- CuSrGe in P6₃/mmc: DFT (PBEsol) phonon contribution to the basal-plane electrical resistivity at 300 K 20.55 μΩ-cm, phonon resistivity ρph parallel to c at T = 300 K 333.9 μΩ-cm, dimensionless electron–phonon coupling λel-ph 0.458, mean free path of electrons at 300 K 5.160 nm
- Sc2TaNbO8 in P-1: r2SCAN meta-GGA mh* (harmonic average over directions) 2.648 m_e, highest Gamma-point phonon wavenumber of the calculated cell 850.1 cm⁻¹
- CrO2 in Fm-3m, on the lattice of WO2: r2SCAN meta-GGA net magnetic moment μ 0.67 Bohr magnetons per atom; vs experimental value: unstrained CrO2 (phase not stated): saturation moment per atom 0.64 μB (10 K)
- Pt₂CuRu₃Zr₃Sc₃ in Imm2: HSE12s theoretical electronic band gap 0.00 eV
- Ti4ZrRh in P4/mmm: DFT (PBEsol) resistivity ρ at 300 K 40.8 μΩ-cm
- PtAl3 in Pm-3m: DFT-LDA enthalpy of formation -0.48 eV/atom
- Zn₃MgO₄ in Cmmm, -3.6% uniaxial deformation along [100]: PET-MAD-S 1.6 (machine-learned potential) energy difference ΔE with respect to the unstrained lattice 9.924 meV atom⁻¹, uniaxial tensile stress (negative in compression) -9.397 GPa
- Au₂RbPS₄ in I222, at the lattice parameters of RbAu₂PSe₄: HISS+SOC min. optical phonon freq. at Γ (imag. as negative) 22.95 cm⁻¹
- Sb₂S₂Se in R3̄m: rev-vdW-DF2 min. optical phonon freq. at Γ (imag. as negative) 57.08 cm⁻¹
- KFrBr₂ in R3̄m: r2SCAN meta-GGA min. optical phonon freq. at Γ (imag. as negative) 51.93 cm⁻¹
- Cd2NH in R-3m: DFT-LDA (remark: without LO-TO splitting) top zone-centre optical mode 567 cm⁻¹
- SnCuO₂ in P6₃/mmc: r2SCAN meta-GGA (remark: doubtful: two programs disagree under PBEsol) max. atomic spin moment ms 0.787 Bohr magnetons
- Zn₃Ti in P6₃/mmc: HSE06 hybrid DFT theoretical electronic band gap 0.00 eV
- ZnGeN₂ in R3̄m: RPA@r2SCAN enthalpy of formation 0.10 eV/atom
- Y3Rh2Ag in P4/mmm: SOGGA (remark: without LO-TO splitting) top zone-centre optical mode 193 cm⁻¹
- LiCuGa2Se2S2 in C2, -2.4% biaxial strain in the (010) plane: r2SCAN meta-GGA min. optical phonon freq. at Γ (imag. as negative) 75.01 cm⁻¹
- MnSrCs₂I₄Br₂ in I4/mmm: r2SCAN+rVV10 net magnetic moment μ 0.50 Bohr magnetons per atom
- NbNiSn in F-43m, at 3 GPa: DFT-LDA (remark: without LO-TO splitting) top zone-centre optical mode 236 cm⁻¹
- ZnCd₅SSe₅ in R3, biaxially strained by +1% in the (0001) plane, cell otherwise fixed: HSE06 hybrid DFT (remark: without LO-TO splitting) top zone-centre optical mode 260 cm⁻¹
- Hf₄P in Pm3̄m: HSE06 hybrid DFT volume per atom 22.6 Å³ per atom
- Zr₂SSeTe₂ in Pm: BEEF-vdW volume per atom 29.7 Å³ per atom
- Ni3Ag3Sn2 in P-6m2: DFT (PBEsol) (remark: without LO-TO splitting) top zone-centre optical mode 214 cm⁻¹
- Al₂Sr₃As₄ in C2/c: r2SCAN meta-GGA highest Gamma-point phonon wavenumber of the calculated cell 346.5 cm⁻¹
- PtGaGe in F-43m: DFT-LDA volume per atom 17.2 Å³ per atom
- CsSnGaF6 in P1: DFT-LDA enthalpy of formation -2.72 eV/atom
- Cd₂InZnSr in C2: PET-OMat-S (machine-learned potential) highest Gamma-point phonon wavenumber of the calculated cell 173.8 cm⁻¹
- HfAg₂LiNaS₄ in P4̄2m: MACE-MPA-0 (machine-learned potential) bulk modulus 29 GPa
- Sr4N2HBr in R-3m: DFT (PBEsol) total (electronic + ionic) dielectric constant 17.9
- HfZrRu2Bi2 in P-4m2: DFT (PBEsol) volume per atom 21.5 Å³ per atom
- C₂Cl₄S₂ in P2₁/c, pressurized to 6 GPa: PET-OMat-S+D3(BJ) (machine-learned potential) volume per atom 17.0 Å³ per atom
- MgPt4PdSb in P4/mmm: HSE06 hybrid DFT volume per atom 16.8 Å³ per atom
- In₃Hg₆Nb₂Ta in Cmmm, at the lattice parameters of TaNb₂Au₆In₃: DFT (PBEsol) (remark: without LO-TO splitting) top zone-centre optical mode 218 cm⁻¹